Calculated properties

Bi2GaSbTe6 (space group Pm) | r²SCAN+rVV10 | average distance from the Ga site to its 6 nearest neighbors: 2.977 angstrom
cesium cadmium gallium phosphide CsCdGaP2 (space group C2/m) | r2SCAN | average distance from the Ga site to its 6 nearest neighbors: 2.682 angstrom
MgGa2HfN4 (space group P2/m) | r2SCAN | average distance from the Ga site to its 6 nearest neighbors: 2.148 angstrom
calcium gallium fluoride CaGaF5 (space group C2/m) | r2SCAN | average distance from the Ga site to its 6 nearest neighbors: 1.893 angstrom